DFT results

crystal; case; theory; remark; result
In2O3 in the amorphous phase; In atom (bonded to 6 O at 2.06 to 2.61 Å), non-defective cell, melt-quench realization 4; r2SCAN with semicore states; "such values missed their lab check, which had only other elements; a learned potential made the glass"; quadrupole coupling constant C_Q of ¹¹⁵In 199 MHz
underdense amorphous InGaZnO4 of density 4.75 g/cm³; "In atom (with a share of the trapped electrons; neighbours O at 2.01, 2.18 and 2.21 Å; nearest metal In at 2.77 Å; 2.19 Å from the defect) at an O vacancy (charge 0; the missing O was bonded to 2 In and 1 Zn; nearest metals In at 2.1 Å, In at 2.2 Å, Zn at 2.5 Å, Zn at 2.8 Å and Zn at 3.6 Å)"; LAK on r2SCAN geometries; "such values missed their lab check, which had only other elements; a learned potential made the glass"; "quadrupole coupling constant C_Q of ¹¹⁵In -378 MHz; η_Q 0.77"
amorphous In-Ga-Zn oxide (In:Ga:Zn = 2:2:1); "In atom (bonded to 5 O and 1 H; to 5 O without the defect; 1.92 Å from the defect) at interstitial H (charge -1; as H on metal; nearest metals In at 1.9 Å, In at 1.9 Å, Zn at 3.0 Å, Ga at 3.3 Å and In at 3.4 Å)"; r2SCAN; "such values missed their lab check, which had only other elements; a learned potential made the glass; usually not the lowest form at this charge; the sign means little, as η is near 1"; "quadrupole coupling constant C_Q of ¹¹⁵In -174 MHz; η_Q 0.91"
amorphous In-Ga-Zn oxide (In:Ga:Zn = 2:1:1); "In atom (bonded to 5 O; 3.75 Å from the defect) at interstitial H (charge -1; as H on metal; nearest metals Zn at 1.6 Å, Ga at 1.8 Å, In at 3.0 Å, In at 3.2 Å and Zn at 3.3 Å)"; HSE06 on r2SCAN geometries; "such values missed their lab check, which had only other elements; a learned potential made the glass; usually not the lowest form at this charge"; quadrupole coupling constant C_Q of ¹¹⁵In -228 MHz
a-InGaZnO (In:Ga:Zn = 5:1:3); In atom (bonded to 6 O at 2.07 to 2.50 Å), non-defective cell, melt-quench realization 4; r2SCAN; "such values missed their lab check, which had only other elements; a learned potential made the glass"; "quadrupole coupling constant C_Q of ¹¹⁵In -266 MHz; η_Q 0.88"
a-InGaZnO (In:Ga:Zn = 4:1:1); In atom (bonded to 5 O at 2.05 to 2.31 Å), non-defective cell, melt-quench realization 1; HSE06 on r2SCAN geometries; "such values missed their lab check, which had only other elements; a learned potential made the glass"; quadrupole coupling constant C_Q of ¹¹⁵In 241 MHz
a-In-Ga-O (cation ratio In:Ga = 1:2); In atom (bonded to 5 O at 2.09 to 2.17 Å), non-defective cell, melt-quench realization 2; r2SCAN; "such values missed their lab check, which had only other elements; a learned potential made the glass"; "quadrupole coupling constant C_Q of ¹¹⁵In 123 MHz; η_Q 0.53"
a-InGaZnO (In:Ga:Zn = 3:1:2); In atom (bonded to 6 O at 2.08 to 2.54 Å), non-defective cell, melt-quench realization 7; HSE06 on r2SCAN geometries; "such values missed their lab check, which had only other elements; a learned potential made the glass"; quadrupole coupling constant C_Q of ¹¹⁵In -154 MHz
a-InGaZnO (In:Ga:Zn = 4:2:3); "In atom (bonded to 5 O; to 6 O without the defect; 2.47 Å from the defect) at an O vacancy holding one H (charge +1; as H on metal; the missing O was bonded to 1 In, 1 Ga and 2 Zn; nearest metals Ga at 1.7 Å, Zn at 2.1 Å, In at 2.5 Å, Zn at 2.8 Å and Zn at 3.5 Å)"; HSE06 on r2SCAN geometries; "such values missed their lab check, which had only other elements; a learned potential made the glass; the sign means little, as η is near 1"; quadrupole coupling constant C_Q of ¹¹⁵In -294 MHz
amorphous In-Ga-Zn oxide (In:Ga:Zn = 2:1:3); In atom (bonded to 7 O at 2.12 to 2.52 Å), defect-free, quenched sample 1; LAK on r2SCAN geometries; "such values missed their lab check, which had only other elements; a learned potential made the glass"; quadrupole coupling constant C_Q of ¹¹⁵In 183 MHz
a-InGaZnO (In:Ga:Zn = 3:1:1); "In atom (with a share of the trapped electrons; neighbours O at 2.10, 2.13, 2.14 and 2.22 Å; nearest metal In at 3.05 Å; 1.91 Å from the defect) at an O vacancy (charge 0; the missing O was bonded to 3 In; nearest metals In at 1.9 Å, In at 1.9 Å, In at 2.0 Å, Ga at 3.5 Å and In at 3.8 Å)"; LAK on r2SCAN geometries; "such values missed their lab check, which had only other elements; a learned potential made the glass"; "quadrupole coupling constant C_Q of ¹¹⁵In 267 MHz; η_Q 0.41"
amorphous In-Ga-Zn oxide (In:Ga:Zn = 1:2:1); "In atom (neighbours O at 2.19, 2.19, 2.22, 2.25 and 2.31 Å; H at 1.75 Å; nearest metal Zn at 2.94 Å; 1.75 Å from the defect) at interstitial H (charge -1; as H on metal; nearest metals In at 1.8 Å, Ga at 2.2 Å, Ga at 2.7 Å, Zn at 3.1 Å and In at 3.1 Å)"; r2SCAN; "such values missed their lab check, which had only other elements; a learned potential made the glass; usually not the lowest form at this charge"; "quadrupole coupling constant C_Q of ¹¹⁵In -324 MHz; η_Q 0.21"